At the MGGAC level, the (001) surface of MgPd2 (space group Pnma) (16.2 Å film) shows a density of states within about 0.2 eV of the Fermi level of 0.335 states/eV per atom.

At the HSE level, the (1 0 1) face of Al2Cu4Y (space group I4/mmm, tetragonal) (slab thickness = 4.0 Å) shows a density of states within about 0.2 eV of the Fermi level of 0.355 states/eV per atom.

At the r²SCAN level, the (1 1 0) face of AlCuNi (space group I4mm, tetragonal) (slab thickness = 8.2 Å) shows a density of states within about 0.2 eV of the Fermi level of 0.487 states/eV per atom.

According to r2SCAN+SOC, the (10-10) surface of LaIrSn (space group P-62m) (19.3 Å film) has a density of states within about 0.2 eV of the Fermi level of 0.667 states/eV per atom.

According to HSE12s, the (0 1 0) face of Pd3MgP (space group P2_1/m, monoclinic) (slab thickness = 3.9 Å) has a density of states within about 0.2 eV of the Fermi level of 0.320 states/eV per atom.

According to r²SCAN, the (1 1 0) face of Cu2HfSc3 (space group P4mm, tetragonal) (slab thickness = 9.0 Å) has a density of states within about 0.2 eV of the Fermi level of 0.917 states/eV per atom, a spin polarisation near the Fermi level of 14.13 % and a largest spin moment on one atom of 0.278 μB.

At the HSEsol level, the (1 0 1) face of Zn2La3Sr (space group P4/mmm, tetragonal) (slab thickness = 10.9 Å) shows a density of states within about 0.2 eV of the Fermi level of 0.955 states/eV per atom.

According to rev-vdW-DF2, PdNb2Si2 (space group P4/mbm, tetragonal) has a density of states within about 0.2 eV of the Fermi level of 0.562 states/eV per atom.

At the HISS level, D1a Ni4W shows a density of states within about 0.2 eV of the Fermi level of 0.456 states/eV per atom.

At the r²SCAN level, SnIn3 (space group Pm-3m, cubic) (remark: doubtful) shows a density of states within about 0.2 eV of the Fermi level of 0.386 states/eV per atom and a mean Fermi velocity of 11.99 10⁵ m/s.

According to GGA-PBEsol, the (10-11) face of Cu3Si2 (space group R-3m, rhombohedral) (slab thickness = 9.3 Å) has a density of states within about 0.2 eV of the Fermi level of 0.327 states/eV per atom.

At the r²SCAN level, the (0 1 0) face of CuPdLa2 (space group Amm2, orthorhombic) (slab thickness = 7.9 Å) shows a density of states within about 0.2 eV of the Fermi level of 0.791 states/eV per atom.

According to HSE, GaIr2Ti (space group I4/mmm, tetragonal) has a density of states within about 0.2 eV of the Fermi level of 0.196 states/eV per atom and a mean Fermi velocity of 9.181 10⁵ m/s.

According to LDA, Ti2V2CN3 (space group R-3m) has a density of states within about 0.2 eV of the Fermi level of 0.558 states/eV per atom.

At the r²SCAN level, the (0 0 1) face of In4Cu (space group P4/nbm, tetragonal) (slab thickness = 11.5 Å) shows a density of states within about 0.2 eV of the Fermi level of 0.503 states/eV per atom.

At the r2SCAN+rVV10 level, the (1 1 0) face of Cu3AuPd2 (space group P4/mmm, tetragonal) (slab thickness = 8.6 Å) shows a density of states within about 0.2 eV of the Fermi level of 0.275 states/eV per atom.

At the GGA-PBEsol level, a (001) film of ScTiIr (about 8 Å thick (on the ordered crystal's own axes), with Zr for the outermost Sc) shows a density of states within about 0.2 eV of the Fermi level of 1.082 states/eV per atom.

At the LDA level, the (101) surface of NiCu4Al5 (space group P4/mmm) (11.6 Å film) shows a density of states within about 0.2 eV of the Fermi level of 0.306 states/eV per atom.

At the r²SCAN level, the (1 1 0) face of V5Se4 (space group I4/m, tetragonal) (slab thickness = 13.0 Å) shows a density of states within about 0.2 eV of the Fermi level of 0.688 states/eV per atom.

According to r²SCAN, the (1 0 0) face of Pd2Pt5Mg (space group I4/mmm, tetragonal) (slab thickness = 9.7 Å) has a density of states within about 0.2 eV of the Fermi level of 1.121 states/eV per atom.

At the BEEF-vdW level, a (101)-cut slab of PtSi (thickness of about 8 Å, with substitution of the outermost Pt by Co) shows a density of states within about 0.2 eV of the Fermi level of 0.583 states/eV per atom.

At the SCAN+rVV10 level, a two-dimensional (2D) nanosheet of CrV3Se8 (space group R-3m, rhombohedral) (N = 2 layers) shows a density of states within about 0.2 eV of the Fermi level of 0.504 states/eV per atom, a spin polarisation near the Fermi level of 80.77 % and a largest spin moment on one atom of 2.907 μB.

According to r²SCAN, the (11-20) face of NiPtO2 (space group R-3m, rhombohedral) (slab thickness = 4.3 Å) (remark: not the ground state; doubtful: the cell isn't fully relaxed) has a density of states within about 0.2 eV of the Fermi level of 0.450 states/eV per atom, a spin polarisation near the Fermi level of 18.47 % and a largest spin moment on one atom of 1.407 μB.

At the HSE12s level, the (10-10) surface of LaRu2NiGa4 (space group R-3m) (4.8 Å film) shows a density of states within about 0.2 eV of the Fermi level of 0.524 states/eV per atom.

According to HSE, a (101)-cut slab of YMg5 (~13 Å thick ({301} of the parent tetragonal lattice), outermost Mg replaced by Ca) has a density of states within about 0.2 eV of the Fermi level of 0.648 states/eV per atom.

According to LDA, a (010)-cut slab of SnNi2Sb (about 10 Å thick, orientation given in the ordered crystal's axes, with gold in place of the outermost tin) has a density of states within about 0.2 eV of the Fermi level of 0.619 states/eV per atom.

According to HSE, the (1 1 0) face of Al3Pd2Co (space group P4/mmm, tetragonal) (slab thickness = 6.2 Å) has a density of states within about 0.2 eV of the Fermi level of 0.304 states/eV per atom, a spin polarisation near the Fermi level of -8.54 % and a largest spin moment on one atom of 1.637 μB.

According to HSE, Al4Ir5Mo (space group P4/mmm, tetragonal) has a density of states within about 0.2 eV of the Fermi level of 0.128 states/eV per atom.

According to mBEEF, the (0 1 0) face of VTi3C2N2 (space group C2/m, monoclinic) (slab thickness = 6.0 Å) (remark: doubtful: the average over energy may be far from the value at the Fermi level itself, and can even change the other way) has a density of states within about 0.2 eV of the Fermi level of 0.468 states/eV per atom.

According to HSE12s, the (10-10) face of Sn6PdBa2 (space group P-3m1, trigonal) (slab thickness = 5.9 Å) has a density of states within about 0.2 eV of the Fermi level of 0.323 states/eV per atom.

According to GGA-PBEsol, Al2Co3Mn (space group P4/mmm, tetragonal) has a density of states within about 0.2 eV of the Fermi level of 0.567 states/eV per atom, a spin polarisation near the Fermi level of 78.47 %, a shear modulus (Hill average) of 115.7 GPa, a Young's modulus (Hill average) of 291.6 GPa, an elastic constant C11 of 310.7 GPa and an elastic constant C12 of 144.7 GPa.

According to r²SCAN, the (1 0 0) face of PtPdGe (space group P4/nmm, tetragonal) (slab thickness = 9.6 Å) (remark: doubtful) has a density of states within about 0.2 eV of the Fermi level of 0.361 states/eV per atom.